According to r2SCAN meta-GGA, trigonal Mg₂SiO₄ [P3̄m1] has a formation energy of -3.01 eV/atom. As measured, Mg2SiO4 (Pnma) has a formation enthalpy of -520.53 kcal/mol (298 K). According to r²SCAN+U, cubic Y₃VO₆ [Ia3̄] has a volume of 13.7 Å³/atom. At the r2SCAN meta-GGA level, the (211) surface of cubic W₃Mo [Fm3̄m] shows a work function of 4.23 eV. According to r2SCAN meta-GGA, the (100) surface of orthorhombic Y₃Au [Pnma] has a work function of 3.20 eV. According to r2SCAN meta-GGA, monoclinic LiTeO₂Br [P2₁/m] has a shear modulus of 18 GPa and a Young's modulus of 46 GPa. At the HSE06 hybrid DFT level, tetragonal Ba₂Ca₂P₂O [I4/mmm] shows a calculated band gap of 1.14 eV. According to r2SCAN meta-GGA, tetragonal NiPd₄ [I4/mmm] has a bulk modulus of 187 GPa. According to r2SCAN meta-GGA, tetragonal FeCoPt₂ [P4/mmm] has a volume of 13.6 Å³/atom.